First-principles data

A Ga atom (bonded to 4 O; 3.64 Å from the defect) at an O vacancy holding two H (charge +2; as one H on metal and a hydroxyl; the missing O was bonded to 2 In and 2 Ga; nearest metals Ga at 1.8 Å, In at 2.0 Å, Ga at 2.4 Å, In at 2.6 Å and In at 3.7 Å) in amorphous InGaZnO4 cooled from the melt at 270 K/ps was studied in LAK on r²SCAN geometries (remark: such values missed their lab check; a learned potential made the glass), where its NQCC C_Q for Ga-71 equals -18.1 MHz.